| Formula | System | Method | Remark | Quadrupole coupling C_Q of ¹⁷O [MHz] | Field-gradient asymmetry η |
|---|---|---|---|---|---|
| melt-quenched amorphous InGaZnO4 (quench rate 3 K/ps) | O atom (bonded to 2 In and 1 Zn; 3.03 Å from the defect) at an O vacancy holding one H (charge +1; as H on metal; the missing O was bonded to 2 In and 1 Ga; nearest metals Ga at 1.8 Å, In at 2.0 Å, In at 2.4 Å, Zn at 3.2 Å and Zn at 3.3 Å) | r2SCAN | such values missed their lab check; a learned potential made the glass | 5.83 | 0.65 |
| non-crystalline Ga-Zn oxide of metal composition Ga:Zn = 1:5 | O atom (bonded to 1 Ga and 3 Zn at 1.92 to 2.15 Å), quenched, defect-free, sample ID 1 | r2SCAN | such values missed their lab check; a learned potential made the glass | -2.31 | 0.12 |